First-principles data

formula, theory, remark, energy change on adsorbing an isolated atom on the surface (negative if bound) [eV]
single Ru adatom on Mo-substituted Cu(111) (Mo in 1/4 of the top layer), DFT (PBEsol), "the same calculation in r2SCAN+rVV10 missed its lab check on metal adatoms; the adatom is metastable, as it's lower once it enters or rearranges the surface; the added element's arrangement is assumed", -6.076
a single Mo adatom on Ta(110) under 1.5% of biaxial tension, r2SCAN+rVV10, this method missed its lab check on metal adatoms, -4.891
single Cu adatom on Si-substituted W(110) (Si in 1/4 of the top layer), RPBE, the same calculation in r2SCAN+rVV10 missed its lab check on metal adatoms; the added element's arrangement is assumed, -2.996
"single Co adatom on bare α-quartz SiO2(0001), closed by siloxane bridges", DFT (PBEsol), the same calculation in r2SCAN+rVV10 missed its lab check on metal adatoms, -0.204
single Mo adatom on a monolayer of Mo adopting the in-plane lattice of Ru(0001), DFT (PBEsol), the same calculation in r2SCAN+rVV10 missed its lab check on metal adatoms; the added element's arrangement is assumed, -6.025
a single N adatom on Mo(110), r2SCAN+rVV10, not checked against measurements, -6.741
single Ru adatom on Ni-substituted Co(0001) (Ni in 1/4 of the top layer), r2SCAN+rVV10, this method missed its lab check on metal adatoms; the added element's arrangement is assumed, -4.765
single Mo adatom on a 1-ML pseudomorphic Cu overlayer on Ir(111), DFT (PBEsol), "the same calculation in r2SCAN+rVV10 missed its lab check on metal adatoms; the adatom is metastable, as it's lower once it enters or rearranges the surface; it's partly embedded in the top layer; the added element's arrangement is assumed", -4.445